Calculated properties

crystal & symmetry & system & theory & remark & electron affinity χ [eV] \\
\hline
PS$_{3}$Zn & - & Cd$_\text{Zn}$ defect in a sheet, 1 in 6 & HSEsol & - & 3.27 \\
HfPt$_{2}$Se$_{8}$Ti & C2, #5 & two-dimensional crystal, 2 layers & PBEsol & doubtful: the k-points may have missed a band edge, or a crossing of bands & 4.78 \\
Se$_{4}$TeZr & P2/m, #10 & two-dimensional crystal, 1 layer & rev-vdW-DF2 & - & 4.87 \\
(010) AlAsGa$_{3}$P$_{3}$ surface & Pmm2, #25 & 9.7 Å film & r2SCAN & - & 4.33 \\
(10-10) rhombohedral sodium azide surface & - & 10.5 Å film & r²SCAN+rVV10 & - & 2.17 \\
(11-20) BGaN$_{2}$ surface & P3m1, #156 & 5.7 Å film & mTASK & - & 1.76 \\
(100) O$_{5}$TaV surface & P4/n, #85 & 10.2 Å film & PBEsol & doubtful: the cell's symmetry or starting geometry may have kept it from a lower structure & 5.71 \\
Mo$_{2}$S$_{3}$Se & Pm, #6 & two-dimensional crystal, 3 layers & HSE06+D3 & doubtful & 4.85 \\
(110) Ba$_{2}$O$_{8}$Zr$_{3}$ surface & C2/m, #12 & 11.5 Å film & r²SCAN+rVV10 & - & 1.15 \\
Br$_{2}$CY$_{2}$ & R-3m, #166 & two-dimensional crystal, 3 layers & HSE06+D3 & - & 4.57 \\
WO2F2 & - & Nb substituting for W in a sheet, 25% Nb & HISS & - & 8.33 \\
(101) palladium(II) selenide surface & P4$_{2}$/mmc, #131 & 9.5 Å film & v2-sregTM & - & 5.24 \\
S$_{9}$SeSn$_{4}$Ti & Cm, #8 & two-dimensional crystal, 1 layer & r²SCAN+D3(BJ) & - & 5.80 \\
Ga4BP4Sb & R3m & (11-20) surface, 7.6 Å film & HISS & doubtful: this k-mesh is coarse for a metal & 4.09 \\
(010) CuK$_{2}$NbSe$_{4}$ surface & Fddd, #70 & 13.4 Å film & BEEF-vdW & - & 3.58 \\
(10-11) As$_{2}$O$_{6}$Sr surface & P6$_{3}$/mcm, #193 & 7.9 Å film & HSE03 & - & 3.28 \\
mercuric bromide & P-3m1, #164 & two-dimensional crystal, 4 layers & mBEEF & - & 5.30 \\
(010) lanthanum niobate surface & P2/c, #13 & 5.7 Å film & HSEsol+SOC & - & 1.91 \\
(100) AgBr$_{2}$Cs surface & P4/nmm, #129 & 10.4 Å film & PBEsol+D3(BJ) & - & 3.34 \\
(110) lithium orthoantimonate surface & P2/c, #13 & 7.6 Å film & PBEsol & - & 3.13 \\
(110) As$_{2}$Cs$_{2}$Ga$_{2}$O surface & C2/m, #12 & 3.8 Å film & HSE06 & - & 1.48 \\
(11-20) Pb$_{3}$Se$_{2}$Sn$_{2}$Te$_{3}$ surface & R3m, #160 & 6.6 Å film & HSE06 & - & 3.84 \\
(100) MoN$_{3}$Y surface & Ama2, #40 & 11.2 Å film & PBEsol & - & 3.16 \\
Al$_{2}$CaSe$_{4}$ & - & (100)-cut slab, about 7 Å thick (on the ordered crystal's own axes) & TASK & - & 1.97 \\